Within LAK on r2SCAN geometries, an O atom (bonded to 1 In, 1 Ga and 1 Zn; 3.70 Å from the defect) at an O vacancy holding one H (charge +1; as H on metal; the missing O was bonded to 2 In and 1 Zn; nearest metals In at 2.1 Å, In at 2.1 Å, Zn at 2.3 Å, Ga at 2.9 Å and Zn at 3.1 Å) in amorphous-phase InGaZnO4 (remark: such values missed their lab check; a learned potential made the glass; the structure isn't a minimum in HSE06) is found to have a C_Q(¹⁷O) of 3.98 MHz.
An O atom (bonded to 2 In and 2 Zn; 2.93 Å from the defect) at an O vacancy holding one H (charge +1; as H on metal; the missing O was bonded to 3 In and 1 Zn; nearest metals In at 2.0 Å, In at 2.2 Å, Zn at 2.3 Å, In at 2.4 Å and Zn at 3.2 Å) in a-In–Ga–Zn–O with cation ratio In:Ga:Zn = 4:1:1 was studied in r²SCAN (remark: such values missed their lab check; a learned potential made the glass; the sign means little, as η is near 1), where its C_Q(¹⁷O) equals -2.53 MHz and its EFG asymmetry parameter η equals 0.99.